DFT results

AM05 gives hexagonal Mn3Sn (remark: doubtful: it includes the strain energy of another functional's geometry) an energy of formation of 0.34 eV/atom.
WC gives tetragonal Br6 K2 Li1 Sc1 (space group I4/m) an energy of formation of -1.85 eV/atom.
LDA predicts that Al7P2Bi3Sb2 (space group Cm) (remark: doubtful: it includes the strain energy of another functional's geometry) has an energy of formation of -0.14 eV/atom.
HSE06 gives trigonal CoC6N6H3 (space group P-31m) an energy of formation of 0.30 eV/atom.
HSE06 predicts that tetragonal Au3 Pb1 Sr1 (space group P4/nmm) has an energy of formation of -0.36 eV/atom.
PET-OMat-S (machine-learned potential) predicts that orthorhombic Mg2 Pd1 Sr1 (space group Cmcm) has an energy of formation of -0.47 eV/atom.
HSE06 predicts that orthorhombic Pb2 S3 Sn1 (space group Pmmn) has an energy of formation of -0.50 eV/atom.
r2SCAN gives VCrRh10 (space group Imm2) (remark: doubtful: it includes the strain energy of another functional's geometry) an energy of formation of -0.13 eV/atom.
PBEsol gives BaCu2Ge (space group P63/mmc) an energy of formation of -0.26 eV/atom.
HSE06 gives tetragonal Cd1 Mg3 S6 Sn2 (space group P4mm) (remark: doubtful: it includes the strain energy of another functional's geometry) an energy of formation of -0.68 eV/atom.
PET-OMat-S (machine-learned potential) predicts that monoclinic Al2 Mg4 Y3 (space group C2/m) has an energy of formation of -0.21 eV/atom.
HSE06 gives Y4Ir3Au (space group P4/mmm) (remark: doubtful: it includes the strain energy of another functional's geometry) an energy of formation of -0.96 eV/atom.
TM predicts that orthorhombic Ag1 Mo1 (space group Pmma) has an energy of formation of 0.50 eV/atom.
HSE06 predicts that Zr7W6O30 (space group P3) has an energy of formation of -2.69 eV/atom.
r²SCAN+D4 gives rhombohedral Au1 Ca2 P1 (space group R3m) an energy of formation of -0.96 eV/atom.
r²SCAN+rVV10 predicts that orthorhombic Cl5 Na4 Tl1 (space group Immm) (remark: doubtful: it includes the strain energy of another functional's geometry) has an energy of formation of -1.91 eV/atom.
rVV10 gives C2HCl5 (space group P21/c) an energy of formation of -0.32 eV/atom.
SCAN+rVV10 gives rhombohedral Al3 Ga4 N3 Sb4 (space group R3m) (remark: doubtful: it includes the strain energy of another functional's geometry) an energy of formation of 0.05 eV/atom.
HSE06 predicts that tetragonal Hf4 Ru5 Zn1 (space group P4/mmm) has an energy of formation of -0.83 eV/atom.
RPA@r²SCAN gives PtInPb (space group P4/nmm) an energy of formation of -0.37 eV/atom.
BLYP gives tetragonal Ag8 Al1 (space group I4/mmm) (remark: doubtful: it includes the strain energy of another functional's geometry) an energy of formation of 0.03 eV/atom.
PET-OMat-S (machine-learned potential) predicts that D022-MgAl3 has an energy of formation of 0.01 eV/atom.
MS2 gives hexagonal Cu1 Ga2 Mg6 (space group P-62m) (remark: doubtful: it includes the strain energy of another functional's geometry) an energy of formation of -0.11 eV/atom.
LDA gives cubic Cs2 F6 Na1 Rh1 (space group Fm-3m) an energy of formation of -2.57 eV/atom.